Computed values

At the r2SCAN+rVV10 level, monoclinic K₂CrHf₂Se₆ (space group C2/m) shows a Cr quadrupolar coupling constant C_Q (absolute value) of 25.4 MHz, a highest Cr NQR frequency of 12.9 MHz, a V_zz(Hf) of -5.97 ×10²¹ V/m², a quadrupole asymmetry parameter for hafnium of 0.45, a Hf quadrupolar coupling constant C_Q (absolute value) of 486 MHz and a highest Hf NQR frequency of 102 MHz.
According to DFT (r2SCAN), rhombohedral CsRb₄K₃F₈ (space group R3̄m) has a K quadrupolar coupling constant C_Q (absolute value) of 1.24 MHz and a highest K NQR frequency of 0.622 MHz.
According to DFT (r2SCAN), hexagonal Mg₃Ga₃Sn (space group P6₃/m) has a Ga quadrupolar coupling constant C_Q (absolute value) of 7.29 MHz, a highest Ga NQR frequency of 4.02 MHz, a V_zz(Sn) of -8.78 ×10²¹ V/m² and a quadrupole asymmetry parameter for tin of 0.00.
According to r2SCAN+rVV10, orthorhombic Ba₂ScInSe₅ (space group Cmc2₁) has an In quadrupolar coupling constant C_Q (absolute value) of 187 MHz and a highest In NQR frequency of 29.5 MHz.
According to r2SCAN+U, beta-VO(SO4) (space group Pnma) has a S quadrupolar coupling constant C_Q (absolute value) of 2.38 MHz and a highest S NQR frequency of 1.37 MHz.
According to DFT (r2SCAN), hexagonal ScZn₃ (space group P6₃/mmc) has a Zn quadrupolar coupling constant C_Q (absolute value) of 9.44 MHz and a highest Zn NQR frequency of 2.53 MHz.
At the DFT (r2SCAN) level, Li6CaCeO6 (space group P-31c) shows an O quadrupolar coupling constant C_Q (absolute value) of 0.944 MHz and a highest O NQR frequency of 0.271 MHz.
According to DFT (r2SCAN), tetragonal Ca₂RuCu₃Ge₄ (space group P4̄m2) has a Ru quadrupolar coupling constant C_Q (absolute value) of 50.6 MHz and a highest Ru NQR frequency of 15.2 MHz.